| crystal | space group | case | method | remark | result | observed |
|---|---|---|---|---|---|---|
| HfZr$_3$Si$_4$S$_4$ | I4mm | - | PW91 | doubtful: it includes the strain energy of another functional's geometry | excess enthalpy over a mechanical mixture of P4/nmm ZrSiS and P4/nmm HfSiS -0.079 meV atom⁻¹ | - |
| ferroelectric LiTaO3 | R3c | - | MACE-MPA-0+D3(BJ) (machine-learned potential) | - | stiffness matrix element C44 96.31 GPa; Poisson's ratio (Voigt–Reuss–Hill average) 0.216; longitudinal sound velocity v$_l$ (polycrystalline) 5.781 km s⁻¹; shear sound speed (polycrystalline) 3.478 km s⁻¹; Debye temperature derived from elastic moduli 521.8 K | C44 = 94 GPa (single crystal, 298 K, constant field), Poisson's ratio = 0.207 (trigonal, 298 K, Hill average of single-crystal elastic constants), longitudinal speed of sound = 6.19 km/s (acoustic velocity for backward Brillouin scattering), transverse speed of sound = 3.514 km/s (trigonal, 298 K, Hill average of measured adiabatic single-crystal elastic constants), Debye temperature = 452 K (diffraction, tantalum-rich crystal, X-ray Debye-Waller factor) |
| Hf2ZrN2 | P2/m | - | PET-MAD-S 1.6 (machine-learned potential) | - | average volume per atom 14 Å^3/atom | - |
| ScTaO$_4$ | I$\bar{4}$m2 | (100) facet, 5.9 Å thick | PBE | - | calculated band-gap energy 2.1 eV | - |